Simulation summary

Formula & Case & Method & Remark & Upper bound on log10(k∞/s⁻¹) at 200 °C & Upper bound on log10(k∞/s⁻¹) at 300 °C & Upper bound on log10(k∞/s⁻¹) at 400 °C \\
\hline
gas-phase reaction Si(iPr)F3 → SiF3 + iPr & - & a collision-limit estimate on r2SCAN-D4//PBE0-D3(BJ) & not checked against measurements & -19.5 & -12.7 & -7.9 \\
gas-phase reaction MnCp(CO)2(thf) → MnCp(CO)(thf) + CO & thf: tetrahydrofuran & a collision-limit estimate on CCSD(T)//PBE0-D3(BJ) & not checked against measurements; a ground state's spin is unsure; the program warned about an electronic state & 0.3 & 3.8 & 6.3 \\
gas-phase reaction Zn(SiH3)Cl → ZnCl + SiH3 & - & a collision-limit estimate on ωB97M(2)//PBE0-D3(BJ) & not checked against measurements & -15.4 & -9.6 & -5.6 \\
the gas-phase reaction PCl2(NHtBu) → PCl2 + NHtBu & - & a collision-limit estimate on ωB97M(2)//PBE0-D3(BJ) & not checked against measurements & -16.6 & -10.2 & -5.7 \\
the gas-phase reaction ZnCl(dmae) → ZnCl + dmae & dmae: 2-dimethylaminoethoxo & a collision-limit estimate on ωB97M-V//PBE0-D3(BJ) & not checked against measurements; unsure, as CCSD(T) disagrees & -26.0 & -18.1 & -12.5 \\
gas-phase reaction [ZnH(OH)]2 → 2 ZnH(OH) & - & a collision-limit estimate on r2SCAN-D4//PBE0-D3(BJ) & not checked against measurements & 0.8 & 3.7 & 5.7 \\
gas-phase reaction In(Me-amd)3 → In(Me-amd)2 + Me-amd & Me-amd: N,N'-dimethylacetamidinato & a collision-limit estimate on ωB97M(2)//PBE0-D3(BJ) & not checked against measurements & -16.4 & -9.9 & -5.4 \\
gas-phase reaction Cu(hfac)(NMe3) → Cu(hfac) + NMe3 & hfac: hexafluoroacetylacetonato & a collision-limit estimate on PBE0-D3(BJ) & not checked against measurements & 2.7 & 5.5 & 7.4 \\
gas-phase reaction ZrH → Zr + H & - & a collision-limit estimate on ωB97M(2)//PBE0-D3(BJ) & not checked against measurements; spin-orbit coupling is treated only roughly; a ground state's spin is unsure & -12.1 & -7.4 & -4.1 \\
the gas-phase reaction Al(EtCp)3 → Al(EtCp)2 + EtCp & - & a collision-limit estimate on r2SCAN-D4//PBE0-D3(BJ) & not checked against measurements & -7.1 & -2.2 & 1.3 \\
the gas-phase reaction SiMe(NMe2)3 → SiMe(NMe2)2 + NMe2 & - & a collision-limit estimate on CCSD(T)//PBE0-D3(BJ) & not checked against measurements & -24.7 & -16.8 & -11.3 \\
the gas-phase reaction Zr(vinyl)(OMe)3 → Zr(OMe)3 + vinyl & - & a collision-limit estimate on ωB97M-V//PBE0-D3(BJ) & not checked against measurements & -17.5 & -11.0 & -6.5 \\
the gas-phase reaction SnMe(OH)3 → SnMe(OH)2 + OH & - & a collision-limit estimate on ωB97M-V//PBE0-D3(BJ) & not checked against measurements & -24.0 & -16.6 & -11.4 \\
gas-phase reaction NiF2 → NiF + F & - & a collision-limit estimate on CCSD(T)//PBE0-D3(BJ) & not checked against measurements; the program warned about an electronic state; a large T1 diagnostic & -38.9 & -29.2 & -22.3 \\
gas-phase reaction WF4 → WF3 + F & - & a collision-limit estimate on ωB97M(2)//PBE0-D3(BJ) & not checked against measurements & -40.7 & -30.5 & -23.4 \\
the gas-phase reaction ZrBr(OMe)3 → Zr(OMe)3 + Br & - & a collision-limit estimate on ωB97M(2)//PBE0-D3(BJ) & not checked against measurements & -30.5 & -22.1 & -16.1 \\